Simulation summary

formula & space group & system & functional & remark & result \\
\hline
GaN & F-43m & in shear on (111) along [1-10], other stresses relaxed & r2SCAN & on a k-mesh that may miss the band edges & calculated E$_g$ at 17.5% strain in shear 1.70 eV; calculated E$_g$ at 21% strain in shear 1.64 eV; calculated E$_g$ at 24.5% strain in shear 1.58 eV; calculated E$_g$ at 28% strain in shear 1.53 eV; calculated E$_g$ at 31.5% strain in shear 1.48 eV; calculated E$_g$ at 35% strain in shear 1.44 eV \\
PbTe & No. 225 & cleavage along the (111) plane, complementary Te- and Pb-terminated surfaces, initial interplanar distance 1.89 Å at the cleavage plane & r2SCAN & - & decohesion stress at 1.05 Å opening without atomic relaxation 9.95 GPa; decohesion stress at 1.4 Å opening without atomic relaxation 8.89 GPa; decohesion stress at 1.9 Å opening without atomic relaxation 6.08 GPa; decohesion stress at 2.6 Å opening without atomic relaxation 2.92 GPa; decohesion stress at 3.6 Å opening without atomic relaxation 1.01 GPa \\
RhAl & No. 221 & gold diffusion by exchange with a vacancy, replacing rhodium, with a rhodium-site vacancy as its partner & RPBE on r²SCAN geometries & the same calculation in r2SCAN missed its lab check; an upper bound & activation energy of diffusion at a fixed vacancy concentration 2.86 eV \\
6-layer MoS$_2$ stack with stacking sequence AbA CaC BcB CaC AbA BcB from bottom to top & - & stacking notation starts at the bottom, capitals mark anions & rev-vdW-DF2 with spin-orbit coupling & not checked against measurements & mean on-site electrostatic potential of layer 2 with respect to that of layer 1 (layers labeled from the bottom) 71.5 mV; mean on-site electrostatic potential of layer 3 with respect to that of layer 2 (layers labeled from the bottom) 62.3 mV; mean on-site electrostatic potential of layer 4 with respect to that of layer 3 (layers labeled from the bottom) -62.2 mV; mean on-site electrostatic potential of layer 5 with respect to that of layer 4 (layers labeled from the bottom) -63.5 mV; mean on-site electrostatic potential of layer 6 with respect to that of layer 5 (layers labeled from the bottom) -71.5 mV \\
hydroxylated monoclinic HfO$_2$(-111) surface carrying 2.3 terminal and 2.3 bridging OH per nm², modified by Cl substitution of OH at 3.1 per nm² & - & recoil ejection of HfCl2 from the surface, HfCl$_2$ with its shared ligands kicked outward normal to the surface, its Hf bonded to 5 surface O atoms and its Cl atoms making 3 bonds to surface Hf, Hf 1.83 Å under the uppermost atom, 1.31 nm², 0 K & PBEsol on r²SCAN geometries & not checked against measurements & frozen-fragment dissociation energy for loss of neutral HfCl$_2$ 19.41 eV \\
intermediate 1 for Si-N cleavage of Si(NH$_2$)$_2$(OH)-NHSiH$_3$ (Si3N4 cluster model) by H$_3$PO$_4$ in aqueous solution & - & no further explicit waters, etchant at 1 mol/L, associative path; at this point: adduct & B3LYP-D4/C-PCM & - & Si(central)–N(leaving) bond length 1.720 angstrom \\
CoSi$_2$(111) (bare, Si-Co-Si termination) & - & surface Si atom (bonded to Co, and to 2 Cl and P of the adsorbate; 1.1 Å above the adsorbate-free surface's top heavy atom) beside reacted PCl3 (split into P (on Co and Si), 2 × Cl (on Si) and Cl (on Co and Si)), at a coverage of 0.91/nm² & PBEsol ΔSCF on r²SCAN+rVV10 geometries & its lab check passed, but had no case like this; other products may be lower & BE(Si 2p3/2) relative to the Fermi edge with single-line experimental calibration 100.77 eV; Si 2p3/2 CLS relative to the substrate component 1.19 eV \\
amorphous gallium zinc oxide with an atomic Ga:Zn ratio of 5:1 & - & O atom (bonded to 2 Ga and 2 Zn; 3.56 Å from the defect) at interstitial H (charge +1; as a hydroxyl; nearest metals Ga at 2.4 Å, Zn at 2.6 Å, Ga at 2.6 Å, Zn at 3.1 Å and Ga at 3.1 Å) & HSE06 on r²SCAN geometries & such values missed their lab check; a learned potential made the glass; includes a lasting rearrangement of the glass; the sign means little, as η is near 1 & ¹⁷O quadrupolar coupling constant C_Q 3.37 MHz \\
CH$_2$CHCHCH$_2$/HfN(100) with mixed Hf/N termination & - & - & rev-vdW-DF2 & this method missed its lab check & E$_{ads}$ (negative if bound) -2.38 eV; formation energy relative to CH$_4$(g) and H$_2$(g) 2.39 eV \\
non-crystalline In–Ga–Zn oxide with [In]:[Ga]:[Zn] = 3:2:1 & - & O atom (bonded to 1 In, 1 Ga and 1 Zn; 3.38 Å from the defect) at an O vacancy (charge +2; the missing O was bonded to 1 In, 1 Ga and 1 Zn; nearest metals Ga at 2.1 Å, Zn at 2.1 Å, In at 2.2 Å, Ga at 3.1 Å and Ga at 3.3 Å) & r2SCAN & such values missed their lab check; a learned potential made the glass & ¹⁷O quadrupolar coupling constant C_Q 4.92 MHz; asymmetry parameter of the nuclear quadrupole interaction 0.63 \\
zircon-type HfSiO$_4$ & - & complex formed by a vacant silicon site and a phosphorus-on-silicon substitution (Va$_{\mathrm{Si}}$–P$_{\mathrm{Si}}$), charge -3, C1 symmetry, atom: the defect's P, with 4 O as neighbours & r2SCAN & the structure may be metastable in r2SCAN & on-site IFC along the stiffest principal axis (rest of the lattice fixed) 76.7 eV/Å²; self-force constant along the middle principal axis with the rest of the lattice frozen 59.1 eV/Å²; self-force constant along the softest principal axis with the rest of the lattice frozen 56.9 eV/Å² \\
bilayer of BiTeI (Te-Bi-I from the bottom) on BiTeI (I-Bi-Te from the bottom) in AcB BaC stacking & - & stacking notation starts at the bottom, capitals mark anions & LDA & not checked against measurements & energy relative to AcB CbA stacking 96.15 meV per unit cell; van der Waals gap (distance between facing atomic planes) 3.824 angstrom \\
CuCl$_2$(001) facet & - & reaction Cu* + Cl* + Hdmae(g) → Cu(dmae)* + HCl(g) (dmae = 2-dimethylaminoethoxide) at a top Cu atom (originally bonded to 4 Cl), 1.67 nm² supercell & r²SCAN+rVV10 & not checked against measurements; a lower magnetic state may exist & reaction energy of the ligand uptake step 0.09 eV \\
H-covered Si0.25Ge0.75(001)-2×1, strained to the lattice of Si (−3.0%) & - & reaction H* + H* → H2(g) (recombinative desorption) at neighbouring atoms of two dimers in one row (Si-H and Si-H), cell area 2.36 nm² & transition-state theory on HSE06-D3(BJ)//r²SCAN+rVV10 & r2SCAN+rVV10 missed its lab check on barriers; one random arrangement of the alloy & lg(k/s⁻¹) for passage through the transition state at 300 °C -6.0; lg(k/s⁻¹) for passage through the transition state at 400 °C -2.9; lg(k/s⁻¹) for passage through the transition state at 500 °C -0.6 \\
perfect crystal of hcp Ru & - & stretched perpendicular to the (20-21) plane at 0 K, zero lateral and shear strain, smallest unit cell, which cannot slip, positive values tensile & PBEsol & - & normal stress under 0% tensile strain 0.1 GPa; normal stress under 3% tensile strain 16.9 GPa; normal stress under 6% tensile strain 29.6 GPa; normal stress under 9% tensile strain 38.9 GPa; normal stress under 12% tensile strain 45.4 GPa; normal stress under 15% tensile strain 49.6 GPa \\
beta-Ga$_2$O$_3$ & - & complex formed by an interstitial hydrogen atom and a beryllium-on-gallium substitution (H$_{\mathrm{i}}$–Be$_{\mathrm{Ga}}$), charge +1, spin 1/2, on the Ga site with 4 O at a mean 1.84 Å, about C1 symmetry, nucleus: Ga with 6 O at 1.91 to 2.11 Å, 2.11 Å from the atom with the most spin & HSE06 & - & ⁶⁹Ga quadrupole coupling constant 15.8 MHz; nuclear quadrupole coupling asymmetry η 0.87; ∫(ρ↑ − ρ↓) dV over the atom's Voronoi cell -0.006 electrons; integrated s spin density inside the atomic PAW sphere -0.002 electrons; p-projected spin magnetization within the atom's PAW sphere -0.004 electrons; atomic d spin population ρ$_d$ (PAW sphere) -0.001 electrons \\